HfO2 (space group Pca21), F on O's site next to Si on Hf's site, in its lowest form at each charge; HSE06 (remark: not checked against measurements); relaxation volume (charge +1, Fermi level at the valence band top): 4.8 Å³; relaxation volume (charge +1, Fermi level at the conduction band bottom): 6.2 Å³; slope of the formation energy with tensile biaxial strain in the (001) plane (charge +1, Fermi level at the valence band top): -91 meV/%; slope of the formation energy with tensile strain under uniaxial stress along [100] (charge +1, Fermi level at the valence band top): -77 meV/%
rhodium monosilicide (space group No. 62), W incorporated on the Si sublattice; r2SCAN; relaxation volume (192-site supercell): 7.4 Å³; distance from the defect atom to the nearest Rh atom: 2.41 Å; displacement of the W defect atom from the center of its site: 0.21 Å; Bader charge of the W defect atom: 1.15 e
Ru₂Al₃ (space group No. 139), Ni incorporated on the Ru sublattice; r2SCAN; relaxation volume (245-site supercell): -2.4 Å³; distance from the defect atom to the nearest Al atom: 2.52 Å
RhAl (space group Pm-3m), off-center F on Rh's site; r2SCAN; relaxation volume (216-site supercell): 1.0 Å³; distance from the defect atom to the nearest Al atom: 1.95 Å; displacement of the F defect atom from the center of its site: 0.70 Å; Bader charge of the F defect atom: -1.01 e
rutile germanium oxide, Mn incorporated on the Ge sublattice, energetically preferred configuration in each charge state; DD-r2SCAN (remark: not checked against measurements); relaxation volume (charge -1, Fermi level at the valence band top): 5.7 Å³; relaxation volume (charge -1, Fermi level at the conduction band bottom): -2.7 Å³
theta-aluminium oxide, complex formed by an O monovacancy and N incorporated on the O sublattice, lowest-energy structure on the migration pathway; PBEsol (remark: a rival form or path lies close; not checked against measurements); relaxation volume (charge +1, Fermi level at the valence band top): 3.1 Å³; relaxation volume (charge +1, Fermi level at the conduction band bottom): 10.3 Å³
elemental silicon, complex formed by a N substitutional and a C substitutional, energetically preferred configuration in each charge state; DD-r2SCAN; relaxation volume (charge 0): -35.4 Å³; slope of the formation energy with tensile biaxial strain in the (001) plane (charge 0): 276 meV/%; slope of the formation energy with tensile strain under uniaxial stress along [110] (charge 0, minimum over orientations): 32 meV/%; slope of the formation energy with tensile strain under uniaxial stress along [110] (charge 0, maximum over orientations): 226 meV/%
β-gallia (space group No. 12), complex formed by a native O interstitial and Ge incorporated on the Ga sublattice, energetically preferred configuration in each charge state; HSE06 (remark: not checked against measurements); relaxation volume (charge +1, Fermi level at the valence band top): 7.1 Å³; relaxation volume (charge +1, Fermi level at the conduction band bottom): 14.5 Å³; slope of the formation energy with tensile biaxial strain in the (001) plane (charge +1, Fermi level at the valence band top): -119 meV/%; slope of the formation energy with tensile strain under uniaxial stress along [100] (charge +1, Fermi level at the valence band top): 22 meV/%
beta-trisilicon tetranitride, complex formed by a N monovacancy and C incorporated on the Si sublattice, energetically preferred configuration in each charge state; DD-r2SCAN (remark: not checked against measurements); relaxation volume (charge +1, Fermi level at the valence band top): -10.1 Å³; relaxation volume (charge +1, Fermi level at the conduction band bottom): -7.9 Å³; slope of the formation energy with tensile biaxial strain in the (001) plane (charge +1, Fermi level at the valence band top): 158 meV/%; slope of the formation energy with tensile strain under uniaxial stress along [100] (charge +1, Fermi level at the valence band top, minimum over orientations): -48 meV/%; slope of the formation energy with tensile strain under uniaxial stress along [100] (charge +1, Fermi level at the valence band top, maximum over orientations): 192 meV/%
hcp cobalt metal (space group No. 194), complex formed by the vacancy and a Mo substitutional, lowest-energy structure on the migration pathway; PBEsol (remark: a rival form or path lies close; the same calculation in RPBE missed its lab check); relaxation volume: -1.0 Å³
bixbyite In2O3 (space group Ia-3), La on In's site next to a vacancy of In, in the lowest form on its migration path; PBEsol (remark: a rival form or path lies close; not checked against measurements); relaxation volume (charge -3, Fermi level at the valence band top): 18.5 Å³; relaxation volume (charge -3, Fermi level at the conduction band bottom): 2.6 Å³
monoclinic zirconium oxide (space group No. 14), Cu incorporated on the Zr sublattice, energetically preferred configuration in each charge state; DD-r2SCAN (remark: not checked against measurements); relaxation volume (charge -3, Fermi level at the valence band top): 9.0 Å³; relaxation volume (charge -3, Fermi level at the conduction band bottom): 8.1 Å³; slope of the formation energy with tensile biaxial strain in the (001) plane (charge -3, Fermi level at the valence band top): -211 meV/%; slope of the formation energy with tensile strain under uniaxial stress along [100] (charge -3, Fermi level at the valence band top): -151 meV/%
fluorite-type cobalt disilicide (space group No. 225), Si-on-Co antisite; r2SCAN (remark: not checked against measurements); relaxation volume: 7.3 Å³; slope of the formation energy with tensile biaxial strain in the (001) plane: -72 meV/%; slope of the formation energy with tensile strain under uniaxial stress along [100]: -22 meV/%
sinoite (disilicon dinitride oxide), Ni incorporated on the Si sublattice, energetically preferred configuration in each charge state; DD-r2SCAN (remark: the spin is unsure; not checked against measurements); relaxation volume (charge 0): 7.1 Å³
CsCl-type ruthenium monoaluminide, Li incorporated on the Ru sublattice; r2SCAN (remark: not checked against measurements); relaxation volume: 1.6 Å³; slope of the formation energy with tensile biaxial strain in the (001) plane: -24 meV/%; slope of the formation energy with tensile strain under uniaxial stress along [100]: -8 meV/%
aluminium nitride, complex formed by a N monovacancy and P incorporated on the N sublattice, lowest-energy structure on the migration pathway; r2SCAN (remark: a rival form or path lies close; not checked against measurements); relaxation volume (charge +1, Fermi level at the valence band top): 14.0 Å³; relaxation volume (charge +1, Fermi level at the conduction band bottom): 20.7 Å³
wurtzite beryllia (space group No. 186), Be monovacancy, energetically preferred configuration in each charge state; DD-r2SCAN (remark: not checked against measurements); relaxation volume (charge -1, Fermi level at the valence band top): 3.6 Å³; relaxation volume (charge -1, Fermi level at the conduction band bottom): -4.6 Å³; slope of the formation energy with tensile biaxial strain in the (001) plane (charge -1, Fermi level at the valence band top): -202 meV/%; slope of the formation energy with tensile strain under uniaxial stress along [100] (charge -1, Fermi level at the valence band top): -76 meV/%
Al3Ti (space group I4/mmm), off-center H on Al's site, the 4d Al site, D022 structure; r2SCAN; relaxation volume (256-site supercell): -2.5 Å³; distance from the defect atom to the nearest Ti atom: 2.00 Å; displacement of the H defect atom from the center of its site: 1.42 Å; Bader charge of the H defect atom: -0.79 e
gallium(III) nitride, Pb incorporated on the Ga sublattice, energetically preferred configuration in each charge state; DD-r2SCAN (remark: not checked against measurements); relaxation volume (charge 0): 13.0 Å³; slope of the formation energy with tensile biaxial strain in the (001) plane (charge 0): -245 meV/%; slope of the formation energy with tensile strain under uniaxial stress along [100] (charge 0): -82 meV/%
boron nitride (space group No. 216), C interstitial defect, lowest-energy structure on the migration pathway; HSE06 (remark: not checked against measurements); relaxation volume (charge +2, Fermi level at the valence band top): 10.8 Å³; relaxation volume (charge +2, Fermi level at the conduction band bottom): 11.9 Å³
α-quartz SiO2 (space group P3221), F on O's site next to interstitial F, in its lowest form at each charge; HSE06 (remark: the pair may not be bound; not checked against measurements); relaxation volume (charge -2, Fermi level at the valence band top): 21.7 Å³; relaxation volume (charge -2, Fermi level at the conduction band bottom): -11.9 Å³; slope of the formation energy with tensile biaxial strain in the (001) plane (charge -2, Fermi level at the valence band top): -83 meV/%; slope of the formation energy with tensile strain under uniaxial stress along [100] (charge -2, Fermi level at the valence band top, minimum over orientations): -43 meV/%; slope of the formation energy with tensile strain under uniaxial stress along [100] (charge -2, Fermi level at the valence band top, maximum over orientations): -33 meV/%
Ti5Si3 (space group P63/mcm), Ti on Si's site; r2SCAN; relaxation volume (144-site supercell): 5.8 Å³
B20 CoSi (space group P213), Ta on Co's site; PBEsol (remark: not checked against measurements); relaxation volume: 13.1 Å³; local moment on the solute: 0.0 μB; change in the total moment from the defect: 0.0 μB; slope of the formation energy with tensile biaxial strain in the (001) plane: -240 meV/%; slope of the formation energy with tensile strain under uniaxial stress along [100]: -86 meV/%
Ag (space group Fm-3m), In on Ag's site at the intrinsic stacking fault on (111); r2SCAN (VASP); relaxation volume (far from the fault): 4.2 Å³